DFT results

hexagonal ScHfN2 in P6_3/mmc / DFT-PBEsol / formation energy: -1.98 eV per atom
Rh3Pd2PtO6 in C2/m / DFT-HSE06 / formation energy: -0.75 eV per atom
rhombohedral CuGePS in R3m / vdW-DF3-opt2 / formation energy: -0.27 eV per atom
hexagonal LaN in P6_3/mmc / LAK (remark: doubtful: it includes the strain energy of another functional's geometry) / formation energy: -1.54 eV per atom; vs observed: LaN (NaCl type, Fm-3m): formation enthalpy = -72 kcal/mol
trigonal In6P3As2Sb in P3m1 / DFT-PBEsol / formation energy: -0.15 eV per atom
rhombohedral Na2SrSnCl6 in R3 / PBEsol+D3 (remark: doubtful: it relaxed to a cell whose proportions differ from the given one's by over 8%) / formation energy: -2.02 eV per atom
trigonal GeSiC in P-3m1 / DFT-HSE06 / formation energy: 0.54 eV per atom
Zn8S3SeTe4 in P3m1 / DFT-PBEsol / formation energy: -0.52 eV per atom
tetragonal TaRu5Si4 in P4/mmm / r2SCAN+rVV10 (remark: doubtful: it includes the strain energy of another functional's geometry) / formation energy: -0.62 eV per atom
orthorhombic Nb4Cu in Fmmm / DFT-HSE06 / formation energy: 0.04 eV per atom
alpha-PbO2-type GeO2 in Pbcn / DFT-PBEsol / formation energy: -1.71 eV per atom; vs observed: GeO2 (phase not stated): formation enthalpy = -128.6 kcal/mol (298 K)
tetragonal Ti2Pt2Au2InAl in P-4m2 / DFT-HSE06 / formation energy: -0.69 eV per atom
hexagonal Pd2B in P6_3/mmc / DFT-PBEsol / formation energy: -0.17 eV per atom
monoclinic Cd2SbAsS4Br2 in Cm / MACE-MPA-0 (machine-learned potential) / formation energy: -0.52 eV per atom
LiAlSi in F-43m / PET-MAD-S 1.6 (machine-learned potential) / formation energy: -0.24 eV per atom
cubic CaAgCu4 in F-43m / vdW-DF3-opt2 / formation energy: -0.15 eV per atom
trigonal MgCd4ZnS6 in P3m1 / DFT-PBEsol / formation energy: -0.79 eV per atom
Ba2NbSnO6 in Fm-3m / DFT-HSE06 (remark: doubtful: it includes the strain energy of another functional's geometry) / formation energy: -2.56 eV per atom
tetragonal CdHgZn2Se4 in P-42m / r2SCAN+D3(BJ)+SOC / formation energy: -0.65 eV per atom
orthorhombic CaAg2GeS4 in I222 / DFT-PBEsol / formation energy: -0.71 eV per atom
MoNi2 in P6/mmm / LAK / formation energy: 0.09 eV per atom
orthorhombic HfSSe in Pnma / DFT-PBEsol / formation energy: -1.38 eV per atom
MgRu2Al3 in P4/mmm / DFT-PBEsol / formation energy: -0.49 eV per atom
ZnAl2SeTe3 in P1 / DFT (LDA) (remark: doubtful: it includes the strain energy of another functional's geometry) / formation energy: -0.48 eV per atom